Simulation summary

compound	symmetry	case	method	result
PdVO3	Cmcm	-	r²SCAN	V/N 15.9 Å³ per atom
Cr3O2	C2/m	-	r2SCAN+U	V/N 12.3 Å³ per atom
Mn3W2B5	Amm2	-	r²SCAN	V/N 9.4 Å³ per atom
TiMgCs2S4	Fddd	-	PBE	calculated density 2.82 g/cc; energy relative to competing phases -6 meV/atom; cohesive energy 3.98 eV/atom
GaRb5Se4	Cmc21	spin-paired calculation	PBE	V/N 40.8 Å³ per atom
CoMnSmSi2	I-4m2	-	r²SCAN	enthalpy of formation -0.66 eV/atom
Ca3Na2Si3O10	C2/c	-	G0W0 with the Bethe-Salpeter equation (from r2SCAN)	calculated optical band gap (G0W0-BSE) 6.84 eV; lowest direct exciton energy (G0W0+BSE) 6.94 eV; calculated binding energy of the exciton associated with the optical gap 0.91 eV
RbBi2AuO4	C2	-	HSE06	total magnetic moment per atom 0.00 μB per atom